First-principles data

## gallium-doped Hf0.75Zr0.25O2 in the polar Pca2_1 phase, Ga on 12.5% of cation sites with compensating V_O on 3.12% of O sites, stress-free, one Hf21Zr7Ga4O62 SQS, homogeneous ferroelectric reversal, oxygen shifting across the cation planes via the Pbcm phase
r2SCAN meta-GGA results
remark: not checked against measurements; includes an atom's hop to another site
switching barrier: 164.9 meV per formula unit
energy of the reversed state relative to the start, with the dopants left in place: 18.5 meV per formula unit
spontaneous polarization (half the charge switched along c): 77.6 μC/cm²

## non-crystalline In-Zn oxide of metal composition In:Zn = 2:1, O atom (bonded to 3 In and 1 Zn; 3.34 Å from the defect) at an O vacancy holding one H (charge -1; as H on metal; the missing O was bonded to 3 In; nearest metals In at 1.8 Å, In at 2.0 Å, In at 3.0 Å, In at 3.5 Å and Zn at 3.5 Å)
HSE06 on r2SCAN geometries results
remark: such values missed their lab check; a learned potential made the glass; it may ionize in a larger cell; metals trap two of the electrons, and in HSE06 such forms are almost never as stable as charge +1; includes a lasting rearrangement of the glass
quadrupole coupling C_Q of ¹⁷O: -2.42 MHz

## product complex of the gas-phase protolysis Ir(EtCp)(CO)2 + HI → IrI(CO)2 + EtCpH, singlet; EtCpH: 1-ethylcyclopentadiene
ωB97X-D3(BJ) results
entropy at 298 K and 1 bar relative to the separated reactants: -163.1 J/(mol K)
total Hirshfeld charge on the first reactant's atoms: 0.23 e

## dissociation step *Co(CO)3(NO) → *Co(CO)3 + *NO on the (110) facet of CoSi2 terminated by both Co and Si
harmonic transition-state theory on optB88-vdW//rev-vdW-DF2 results
remark: the same calculation in rev-vdW-DF2 missed its lab check on barriers; the saddle has no imaginary mode on a rigid slab; it probably has a faster way to split
log10 of the backward rate constant in s⁻¹ (300 °C, per site at unit coverages): 8.2
log10 of the reaction probability per collision from the gas (300 °C): 0.0

## single Mn adatom on uncoated NiAl(110)
r2SCAN+rVV10 results
remark: this method missed its lab check on metal adatoms
adsorption energy from the free atom (negative if bound): -2.917 eV

## cubic Ta (space group Im-3m, No. 229), Pd randomly substituted for Ta, defect-to-lattice-site ratio 12.0:100
r2SCAN on PBEsol geometries results
density of states at the Fermi level: 0.88 states/(eV atom)

## amorphous InGaZnO4 slab bearing 6.9 OH per square nanometer of surface, band of the antisymmetric C-H stretch of CH2 bonded to C and N (2 modes per cell) at the reacting site before the step O-H* + O-SiH2(NEt2)* → (O)2SiH2* + HNEt2 (earlier: SiH2(NEt2)2 binds at O-H and loses NEt2 as HNEt2), computational cell 1.2 nm² in area
rev-vdW-DF2 results
remark: not checked against measurements; one small patch, and a learned potential made the glass
infrared intensity (per cell, field normal to the surface): 1.1 km/mol

## SiO2(101) (α-cristobalite, 4.9 single silanols/nm²), reaction O-Zr(NEtMe)2(OH)* + H2O → O-Zr(NEtMe)(OH)2* + HNEtMe (co-reactant's ligand exchange; following O-H* + Zr(NEtMe)4 → O-Zr(NEtMe)3* + HNEtMe and then O-Zr(NEtMe)3* + H2O → O-Zr(NEtMe)2(OH)* + HNEtMe; the grafted Zr is bonded to one O and one OH of the surface), simulation box cross-sectional area: 1.63 nm2
transition-state theory on HSE06-D3(BJ)//r2SCAN+rVV10 with a ωB97M-V cluster correction results
remark: r2SCAN+rVV10 missed its lab check on barriers
log10 of the rate of crossing the barrier in s⁻¹ (from the gas at 1 Torr, per free site, 300 °C): 4.8
log10 of the rate of crossing the barrier in s⁻¹ (from the gas at 1 Torr, per free site, 400 °C): 4.3
log10 of the rate constant of crossing the barrier in s⁻¹ (from the adsorbed state, 100 °C): 7.8
log10 of the rate constant of crossing the barrier in s⁻¹ (from the adsorbed state, 200 °C): 8.7
log10 of the rate constant of crossing the barrier in s⁻¹ (from the adsorbed state, 300 °C): 9.2
log10 of the rate constant of crossing the barrier in s⁻¹ (from the adsorbed state, 400 °C): 9.6

## K interstitial in a-HfSiO4, E_F halfway between the valence and conduction band edges
r2SCAN meta-GGA results
remark: not checked against measurements; a learned potential made the glass
most stable charge state: 1 e

## alpha-Ge, complex formed by oxygen at an interstitial site and substitutional sulfur, at the measured lattice, charge +1, spin 1/2, about C1 symmetry, nucleus: Ge with 4 Ge at 2.43 to 2.45 Å, 2.43 Å from the atom with the most spin
PBEsol on HSE06 geometries results
net spin on the atom (in its Voronoi cell): 0.029 electrons

## IrCl3 adsorbed on Si-terminated IrSi(011) (axes b < a < c) precovered with 19.1 Ir per nm², 1.57 nm² cell
rev-vdW-DF2 results
remark: the surface itself rearranges; an adsorbed state may be short-lived; it may split as it lands
shortest bond from adsorbate Ir to surface Ir: 2.59 Å
shortest bond from adsorbate Cl to surface Ir: 2.33 Å
longest Ir-Cl bond length within the adsorbate: 2.52 Å

## 4H-SiC, complex formed by a phosphorus dopant on a carbon site and a chlorine dopant on a carbon site, 4H polytype, charge -1, spin 1/2, on the hexagonal site of C and the quasi-cubic site of C, about C1 symmetry, nucleus: P with 4 Si at 2.10 to 2.15 Å, part of the defect, 4.85 Å from the atom with the most spin
PBEsol on HSE06 geometries results
remark: probably depends on the cell's size
net spin on the atom (in its Voronoi cell): 0.000 electrons

## rutile SnO2, carbon dopant on an oxygen site, charge +3, spin 1/2, about C1 symmetry, nucleus: Sn with 5 O at 2.00 to 2.04 Å, 2.81 Å from the atom with the most spin
r2SCAN on HSE06 geometries results
remark: this charge is never the stable one; a lower, rearranged state exists
net spin on the atom (in its Voronoi cell): 0.046 electrons

## MgSiO3 with an amorphous structure, reaction Si-O + H2 → Si-H + H-O of one molecule with one Si-O bond, at one typical 1.68 Å bond of the attacked SiO4 unit, leaving O shared by 2 Si and 1 Mg, its other bonds at 90° and 154° to this one
r2SCAN+rVV10 results
remark: barely checked against measurements; a learned potential made the glass; probably about 0.2 eV too low, to judge by coupled cluster on molecules; the search is unsure in glasses with a metal
transition-state energy (relative to the free gas and the empty glass): 2.46 eV
activation barrier (from the molecule's lowest state beside the bond): 2.54 eV

## product complex (PC) for Si(OCH3)3(OH) + H2O → Si(OCH3)2(OH)2 + CH3OH (protolysis, gas phase), multiplicity: singlet
r2SCAN-D4//ωB97X-D3(BJ) results
remark: not checked against measurements
enthalpy at 298 K relative to the separated reactants: -34.0 kJ/mol

## amorphous In-Ga-Zn oxide (In:Ga:Zn = 2:3:1), In atom (bonded to 5 O; 3.92 Å from the defect) at an O vacancy holding one H (charge -1; as H on metal; the missing O was bonded to 2 In, 1 Ga and 1 Zn; nearest metals In at 1.7 Å, Zn at 2.2 Å, Ga at 2.3 Å, In at 3.1 Å and Ga at 3.4 Å)
r2SCAN meta-GGA results
remark: such values missed their lab check, which had only other elements; a learned potential made the glass; it may ionize in a larger cell; metals trap two of the electrons, and in HSE06 such forms are almost never as stable as charge +1
quadrupole coupling C_Q of ¹¹⁵In: 179 MHz
field-gradient asymmetry η: 0.37

## cubic Mo (space group Im-3m, No. 229), Cl randomly substituted for Mo, defect-to-lattice-site ratio 12.0:100
DFT (PBEsol) results
remark: many defects may have changed form on relaxing
density: 9.60 g/cm³
volume change from the perfect crystal with as many sites (uncertain by 0.5 points or more): 0.8 %

## clean Si(001)-2×1, band of the scissor of SiH2 bonded to Cl and Ge (one mode per cell) at the reacting site after the step SiH3Cl(g) → SiH2Cl* + H* (at neighbouring atoms of two dimers in one row (bare Si and bare Ge)), 2.4 nm² cell
DFT (PBEsol) results
remark: not checked against measurements; the product may have lower forms
infrared intensity (per cell, field normal to the surface): 20 km/mol

## Si substituting for Co at the coincidence interface of B20 CoSi(001) with Ru(0001), substituting on the most open Co site, one antisite atom per 0.96 nm², matched at 5:15 surface cells, rotated by 11.6°, Ru strained by 2.5% and -1.4%
r2SCAN meta-GGA results
remark: not checked against measurements; an idealized interface, with no sites tried inside the Ru; r2SCAN probably overstates its magnetism; the host has moments that may be an artifact; the interface was relaxed in a higher electronic state; the antisite atom relaxes over 1 Å off that site
segregation energy from a substitutional site in bulk CoSi (negative if bound): -1.79 eV

## amorphous indium gallium zinc oxide with an atomic ratio of In:Ga:Zn = 3:1:1, H atom (of a hydroxyl; nearest O at 0.992 and 1.64 Å; its O has Zn at 2.00 Å (which has 4 O), In at 2.24 Å (5 O), In at 2.52 Å (5 O)) at an O vacancy holding two H (charge +2; as one H on metal and a hydroxyl; the missing O was bonded to 3 In and 1 Zn; nearest metals In at 2.1 Å, In at 2.2 Å, Zn at 2.7 Å, In at 2.7 Å and Zn at 2.9 Å)
LAK on r2SCAN geometries results
remark: such values missed their lab check, which had only other elements; a learned potential made the glass
quadrupole coupling C_Q of ²H: 0.206 MHz
field-gradient asymmetry η: 0.01

## bond scission of adsorbed CCCH2CH2CHO that gives CCCH2CH2CO* and H* on iridium (100)
r2SCAN+rVV10//rev-vdW-DF2 results
remark: the same calculation in rev-vdW-DF2 missed its lab check
activation barrier from the adsorbed reactant: 0.00 eV

## hexagonal NbSi2 (space group P6222, No. 180), Cd in solid solution, Δμ_i ≤ 0 and vacancy E_f ≥ 0 as the only bounds on the rich limits, no limits from other compounds
RPBE on r2SCAN geometries results
remark: the same calculation in r2SCAN missed its lab check
equilibrium activation energy of diffusion by Si vacancies, from its most stable site (Nb-rich): 2.17 eV
equilibrium activation energy of diffusion by Si vacancies, from its most stable site (Si-rich): 2.96 eV

## (Y_MoV_Te) pair in suspended monolayer 2H-MoTe2
r2SCAN+rVV10 results
remark: such values missed their lab check
transition level above valence band (+1/0): -0.17 eV
transition level below conduction band (+1/0): 1.34 eV
transition level relative to the vacuum level (+1/0): -5.24 eV
transition level above valence band (0/-1): 0.53 eV
transition level below conduction band (0/-1): 0.64 eV
transition level relative to the vacuum level (0/-1): -4.54 eV

## amorphous indium gallium zinc oxide with an atomic ratio of In:Ga:Zn = 5:1:3, In atom (bonded to 6 O; 3.77 Å from the defect) at an O vacancy (charge +2; the missing O was bonded to 2 In and 1 Ga; nearest metals In at 1.4 Å, In at 2.5 Å, Zn at 2.9 Å, Ga at 3.0 Å and Zn at 3.3 Å)
r2SCAN meta-GGA results
remark: not checked against measurements; a learned potential made the glass; includes a lasting rearrangement of the glass; without the cell's charged background, about 0.2 eV higher per unit of positive charge; with the core hole its sign may differ
initial-state In 1s binding-energy shift (relative to its element's mean in the defect-free film): 0.03 eV
initial-state In 1s binding-energy shift (relative to the same atom without the defect): 0.27 eV

## gaseous W(CO)4(py), name: tetracarbonyl(pyridine)tungsten
G0W0@ωB97X-D3(BJ)//ωB97X-D3(BJ) results
remark: not checked against measurements
binding energy of occupied level 25 (counted from the highest, with levels of like energy grouped): 26.5 eV
binding energy of occupied level 26 (counted from the highest, with levels of like energy grouped): 30.4 eV
binding energy of occupied level 27 (counted from the highest, with levels of like energy grouped): 32.7 eV
binding energy of occupied level 28 (counted from the highest, with levels of like energy grouped): 33.7 eV

## antipolar orthorhombic (Pbca) ZrO2 with Zn on 3.12% of the cation sites and compensating vacancies on 1.56% of the O sites, clamped to the polar phase's (111) plane at 0% biaxial strain, in its own lowest orientation, one quasi-random Zr31ZnO63 cell
DFT-LDA results
remark: not checked against measurements
energy relative to the polar Pca21 film: -7.4 meV per formula unit

## C (space group Fd-3m), O on C's site next to S on C's site, in its lowest form at each charge
HSE06 hybrid DFT results
lowest principal value of the elastic dipole (positive if it expands the crystal) (charge +1, Fermi level at the valence band top): 18.1 eV
middle principal value of the elastic dipole (positive if it expands the crystal) (charge +1, Fermi level at the valence band top): 31.3 eV
highest principal value of the elastic dipole (positive if it expands the crystal) (charge +1, Fermi level at the valence band top): 49.8 eV

## Ru(0001) with a terrace I coverage of 1.0 nm⁻², etch step *Ru + *I → RuI(g) (the Ru is an adatom, and takes I from the terrace), periodic surface cell, 1.01 nm² in area
r2SCAN+rVV10 results
remark: not checked against measurements; the open-shell product is less sure
reaction energy (to the separated products): 6.03 eV
desorption energy of the gaseous product: 5.59 eV

## lone cadmium atom on a free-standing one-layer 1H-MoSe2 membrane with a small pore of two neighbouring missing Se columns
r2SCAN+rVV10 results
remark: this method missed its lab check
binding energy (at its deepest site, against the free atom, positive if bound): 1.19 eV
energy relative to the free atom (at the transition state for passing through): -0.24 eV
energy relative to bulk Cd (at its deepest site): 0.14 eV
energy relative to bulk Cd (at the transition state for passing through): 1.09 eV
energy relative to an adatom on the pristine sheet (at its deepest site): -0.94 eV
energy relative to an adatom on the pristine sheet (at the transition state for passing through): 0.01 eV

## Nb4N3 (space group I4/mmm), Ga migration by the vacancy mechanism, on Nb's site, paired with a vacancy of Nb
RPBE on r2SCAN geometries results
remark: not checked against measurements; activation energies built on it missed their lab check
migration barrier (within the (001) plane): 3.37 eV
upper bound on the migration barrier (in all three dimensions): 3.69 eV
top of the highest hop in which the guest moves (above the lowest guest-vacancy pair): 1.44 eV

## solid HgI2, layered structure, space group P42/nmc, 8 formula units per primitive cell
rev-vdW-DF2 results
remark: this method missed its lab check on differences between like compounds; melting and decomposition are ignored; this functional's sublimation energies depend on the pseudopotentials
log10 of the vapor pressure in Pa (25 °C): -2.0
log10 of the vapor pressure in Pa (100 °C): 1.0
log10 of the vapor pressure in Pa (150 °C): 2.4
log10 of the vapor pressure in Pa (200 °C): 3.5
sublimation temperature at a vapor pressure of 1 Torr: 413 K

## clean monoclinic ZrO2(-111) slab, surface Zr atom (bonded to 6 O, and to Cl of the adsorbate; 1.3 Å below the adsorbate-free surface's top heavy atom) beside intact adsorbed AlMe2Cl, adsorbed at a surface density of 0.75 × 10¹⁴ per cm²
HSE06 ΔSCF on r2SCAN+rVV10 geometries results
remark: its lab check passed, but had no case like this; its calibration, in a metal, may not carry over; less sure for a transition metal in a compound
core-level Zr 3d5/2 binding energy (from the vacuum level of the adsorbate-free surface, calibrated to one measured line): 186.86 eV